DFT results

Formula, Space group, System, Method, Remark, Result
Sc2AlIn3N6, P2/m, -, PET-OMat-S (machine-learned potential), -, B_0 175 GPa
AlGaInAs3, P3m1, -, r²SCAN+D3(BJ), doubtful: it includes the strain energy of another functional's geometry, E_form -0.45 eV atom⁻¹
IrInBi, F-43m, "(110) surface, 9.1 Å film", PET-OMAD-S (machine-learned potential), -, specific surface energy 0.83 J/m2
TaSnS2Se2, P2/m, "sheet, 2 layers", PBE+D3(BJ), -, average nearest-neighbor distance ⟨d_NN⟩ 2.551 Å; thickness between the outermost atoms 9.073 Å; avg. interlayer spacing 5.842 Å
Al3ZnC3, R3m, "(11-20) surface, 6.8 Å thick film", PBEsol, -, average nearest-neighbor distance ⟨d_NN⟩ 1.947 Å; slab thickness between the outermost nuclei 5.592 Å; shortest interatomic distance 1.906 Å
BiSbS3, Cm, "2D sheet, 2L", LAK, doubtful, electron affinity (EA) 4.87 eV
YLaGeO5, Pc, "F(O) defect (site 4 of 10), 1 in every 20 substituted", PBE, -, a-axis length 9.776 Å; unit-cell parameter b 7.186 Å; unit-cell parameter c 6.995 Å; mean shortest interatomic distance from the doping site 2.227 Å; ΔV/V (per-atom volumes) 2.154 %
TiHf2S6, -, "Hf(Ti) (q = 0) defect in a sheet, 36 atoms per supercell, pure elements as reference", revPBE, doubtful: it includes the strain energy of another functional's geometry, E_form -0.81 eV
CoCd3Se2S2, Amm2, -, RPBE, -, maximum site-projected spin moment 2.274 μB
VMo2WS6O2, Cm, -, PBE+D3(BJ), -, E_form -1.19 eV atom⁻¹
PtCoSi2, P21, -, PBE, -, a-axis length 4.586 Å; unit-cell parameter b 4.676 Å; unit-cell parameter c 4.792 Å; ρ 10.03 g/cm³; average nearest-neighbor distance ⟨d_NN⟩ 2.365 Å; lattice parameter β (conventional cell) 91.52 degrees
PdCo6, C2/m, "(100) surface, 8.4 Å thick film", vdW-DF-C09, doubtful: it includes the strain energy of another functional's geometry, specific surface energy 2.95 J/m2